1. LiAg4 in I4/m: DFT-r2SCAN ΔHf -0.10 eV/atom
2. gold(III) oxide (Au2O3) in Fdd2: r2SCANh ΔHf -0.08 eV/atom; vs lab value: formation enthalpy = -12.98 kJ/mol, or -0.02691 eV/atom (298 K)
3. Mo6ReIr in Pm-3: DFT-r2SCAN ΔHf -0.06 eV/atom
4. BaPb2O in P4/nmm: r2SCAN+rVV10 ΔHf -1.31 eV/atom
5. CsGaHf2O6 in Immm: r2SCANh ΔHf -3.00 eV/atom
6. Mg6CoO8 in Fm-3m: r2SCAN+U ΔHf -2.65 eV/atom
7. LiAgBeSiTe4 in I-4: r2SCAN+rVV10 ΔHf -0.33 eV/atom
8. Sc2WB6 in P63/mmc: DFT-r2SCAN ΔHf -0.85 eV/atom